r2SCAN and HSE06 predicts that tetragonal BaNdCuO₂(BO₃) in P4bm, no. 100 has a largest longitudinal e of 1.41 C/m², a largest longitudinal d of 9.8 pC/N, a largest shear d of 7.7 pC/N, a size of hydrostatic d of 7.5 pC/N, a largest longitudinal g of 58.6 mV m/N and a largest thickness coupling k2 of 7.6 %. DFT (r2SCAN) predicts that BiScIrO6 in P-31c (at 300 K) has a cubic forces at classical thermal displacements percent of harmonic of 16, a four phonon percent of heat carrying phonons scattering of 12 and a tunnelling percent of conductivity of 14. r2SCAN+rVV10 predicts that monoclinic AgAuS in P2₁/m, no. 11 (remark: has imaginary modes; without LO-TO splitting) has a highest zone-center phonon of 322 cm⁻¹. r2SCAN+U gives Rb₂Ni(SO₄)₂·6H₂O Tutton salt a rms displacement at 298 K (Rb, a) of 0.165 Å, a rms displacement at 298 K (Rb, b) of 0.161 Å, a rms displacement at 298 K (Rb, c) of 0.160 Å, a rms displacement at 298 K (Ni, a) of 0.122 Å, a rms displacement at 298 K (Ni, b) of 0.123 Å and a rms displacement at 298 K (Ni, c) of 0.116 Å.